First-principles data

Compound & System & Method & Remark & Et − EV (+2/+1, m-HfO2) [eV] & E_CBM(monoclinic HfO2) − ε(+2/+1) [eV] & Thermodynamic charge-state transition energy (+2/+1) measured from the valence band top of amorphous SiO2 [eV] & EC − Et (+2/+1, a-SiO2) [eV] & Et − EV (+1/0, m-HfO2) [eV] & E_CBM(monoclinic HfO2) − ε(+1/0) [eV] \\
\hline
O vacancy near the interface of monoclinic HfO2 with its (001) face on amorphous SiO2 & 0.5 Å into the monoclinic HfO2 from interface 2, at a site bonded to 2 Hf + 1 Si & HSE06 & one site in one model; includes a wider rearrangement of the stack; this method missed its lab check & 3.20 & 2.48 & 3.81 & 3.66 & 3.34 & 2.34 \\